monoclinic HfO₂ (P2₁/c), substitutional copper impurity at the hafnium site (Cu(Hf)), net magnetization 2 μB (q = -1), 1 μB (q = -2), metastable geometry for q = -2 by r2SCAN + one-dimensional multiphonon theory with HSE06 coupling (remark: the spin is unsure; the host also self-traps holes; from an extrapolated curve; other routes probably dominate; depends on where the coupling is taken; such values missed their lab check badly, and real capture can be far faster) => direct multiphonon capture cross-section at 300 K (hole capture at charge -2) 1.9e-15 cm²